Calculations on Cr on Sb's site in orthorhombic Sb2Se3 in Pnma (on the 4c site with 5 Se neighbours at a mean 2.84 Å) with hybrid DFT (HSE06) (remark: this charge state isn't settled) yield a distance from the Cr atom to its nearest neighbour, Se (charge 0) of 2.42 Å, a displacement of the Cr atom from the lattice site (charge 0) of 0.36 Å, a distance from the Cr atom to its nearest neighbour, Se (charge -1) of 2.63 Å and a displacement of the Cr atom from the lattice site (charge -1) of 0.29 Å.